With r2SCAN meta-GGA, we obtain for interstitial Au in amorphous TiB2 (relaxed from the largest voids, mean over sites) (remark: a learned potential made the glass) an Au Bader charge at the local minimum of -0.65 e, an atoms-in-molecules (AIM) volume of Au at its stable site of 18.6 Å3, a magnetic moment of Au at rest of 0 μ_B and a shortest interatomic distance from Au after relaxation of 2.22 Å.
Calculations on interstitial Au in amorphous Si3N4 (charge -1, mean over cells' lowest sites) with r2SCAN meta-GGA (remark: a learned potential made the glass; the guest binds to a flaw of the glass in some cells) yield a Bader effective charge of Au, positive for electron loss of -0.65 e and a net spin magnetization of 0.0 μ_B.